First-principles data

Task: estimate the LDA result for LiF (#225) (under 12 GPa pressure).
Answer: CBM effective mass 1.02 m₀

Q: What does GGA-PBEsol give for Nb3VFe4Sb4 (#215)?
A: The CBM effective mass is 0.40 m₀.

Q: What does GGA-PBE give for ordered In0.5Ga0.5N (#156)?
A: The CBM effective mass is 0.06 m₀.

Task: estimate the PBEsol+D3(BJ) result for 2H-AlN.
Answer: CBM effective mass 0.30 m₀

Task: estimate the GGA-PBEsol result for chalcopyrite AgGaTe2 (remark: doubtful: the gap is so narrow that the bands may be inverted).
Answer: CBM effective mass 0.03 m₀

Q: What does GFN1-xTB (tight binding) give for zinc-blende BAs (under 6 GPa pressure)?
A: The CBM effective mass is 0.34 m₀.

Task: estimate the GGA-PBEsol result for zinc-blende AlP (-0.5% (001) biaxial strain).
Answer: CBM effective mass 0.32 m₀

Q: What does GGA-PBE give for rock-salt SrS?
A: The CBM effective mass is 0.41 m₀.

Q: What does GLLB-SC give for hexagonal Li3Sb?
A: The CBM effective mass is 0.31 m₀.

Task: estimate the vdW-DF-cx result for Sc2GaN3 (#71).
Answer: CBM effective mass 0.37 m₀

Q: What does PBE+D4 give for zinc-blende BeTe?
A: The CBM effective mass is 0.35 m₀.

Task: estimate the r²SCAN result for ZrSiC2 (#156) (uniaxial [11-20] strain of +2.4%) (remark: doubtful).
Answer: CBM effective mass 0.30 m₀

Task: estimate the GGA-PBEsol result for AlBP2 (#160).
Answer: CBM effective mass 0.33 m₀

Task: estimate the PBE+D3(BJ) result for Al2PAs (P-4m2) (+1% biaxial strain in the (001) plane).
Answer: CBM effective mass 0.29 m₀

Q: What does vdW-DF-cx give for 3C-SiC (F-43m)?
A: The CBM effective mass is 0.29 m₀.
In the lab, SiC (F-43m) shows an electron mass of 0.31 m_e (zincblende).

Task: estimate the GGA-PBEsol result for OsAs2 (Pnnm) (on the lattice of FeAs2).
Answer: CBM effective mass 0.53 m₀

Q: What does r²SCAN give for ferroelectric NaNO2 (ε_biax = +1% in the (010) plane, all other strains zero)?
A: The CBM effective mass is 2.70 m₀.

Q: What does mBJ give for InAl2P2As (#119) (remark: doubtful)?
A: The CBM effective mass is 0.38 m₀.

Task: estimate the LDA+SOC result for antifluorite Li2Se.
Answer: CBM effective mass 0.36 m₀

Task: estimate the LDA result for NaCl-type CsBr.
Answer: CBM effective mass 0.34 m₀

Task: estimate the r²SCAN result for CdCS3 (R-3c).
Answer: CBM effective mass 0.52 m₀

Q: What does GGA-PBEsol give for K2PdBr4 (P4/mmm) (+3% uniaxial strain along [001])?
A: The CBM effective mass is 0.72 m₀.

Q: What does GGA-PBE give for elpasolite Cs2AgSbCl6 (under 2 GPa pressure)?
A: The CBM effective mass is 0.36 m₀.

Task: estimate the PBEsol+U result for ZnSiN2 (P3m1) (+1% biaxial strain in the (0001) plane).
Answer: CBM effective mass 0.26 m₀

Task: estimate the BLYP result for ordered Ga0.5Al0.5Sb (#115) (remark: doubtful).
Answer: CBM effective mass 0.04 m₀

Task: estimate the mBJ result for ordered NaI0.75Cl0.25 (#221).
Answer: CBM effective mass 0.38 m₀

Task: estimate the GGA-PBE result for GaB2N2P (P3m1) (on the lattice of AlB2N2P).
Answer: CBM effective mass 0.41 m₀

Q: What does PBE+D3(BJ) give for BaCO3 (R3m) (+1.5% uniaxial strain along [0001])?
A: The CBM effective mass is 0.91 m₀.

Task: estimate the r²SCAN result for zinc-blende AlAs (#216).
Answer: CBM effective mass 0.31 m₀
As measured, it has an electron mass of 0.35 m_e (zincblende, 300 K).

Q: What does optB88-vdW give for zinc-blende ZnS (#216) (+1.5% (001) biaxial strain)?
A: The CBM effective mass is 0.16 m₀.
As measured, unstrained ZnS (zincblende, F-43m) has an electron mass of 0.34 m_e (average mass at zone centre).

Task: estimate the revPBE result for C (#227) (+1% (001) biaxial strain).
Answer: CBM effective mass 0.40 m₀
Experimentally, unstrained C (diamond, Fd-3m) has an electron mass of 0.386 m_e (single crystal, conductivity, time-resolved cyclotron resonance).

Q: What does GGA-PBEsol give for ZnSiO3 (#167)?
A: The CBM effective mass is 0.31 m₀.